Simulation summary

## Hf(NH3)Cl2 adsorbed on Hf/N-terminated HfN(100)
rev-vdW-DF2 results
remark: the program warned about an electronic state
q_Bader(ads): -0.34 e
adsorption-induced work function change at a coverage of one adsorbate per 1.03 nm²: -0.57 eV
highest harmonic wavenumber of the adsorbate: 3452 cm^-1

## Al diffusion along the coincidence interface of Cu(111) with C-terminated 3C-SiC(-1-1-1), 13:9 lattice match, 13.9° rotation, strains of -1.4% and -1.4% in SiC
RPBE results
remark: the same calculation in r2SCAN missed its lab check; an idealized interface
excess energy of Al on a substitutional site over the most favorable Al configuration there: 0.00 eV
energy of the Al–vacancy pair on the Cu lattice sites above the Al ground-state configuration there: 0.30 eV